Simulation summary

Formula & Case & Method & Remark & Isotropic part of the ²⁵Mg hyperfine tensor [MHz] & Anisotropic ²⁵Mg hyperfine coupling constant b (A∥ = a + 2b) [MHz] \\
\hline
4H-SiC & (Mg$_{\mathrm{Si}}$ + O$_{\mathrm{i}}$) complex, 4H polytype, charge +1, spin 1/2, on the quasi-cubic site of Si, about C1 symmetry, nucleus: Mg with 1 O at 1.99 Å and 4 C at 2.02 to 2.46 Å, part of the defect, 2.1 Å from the atom with the most spin & HSE06 & the isotropic part lacks core polarization & 4.75 & -4.18 \\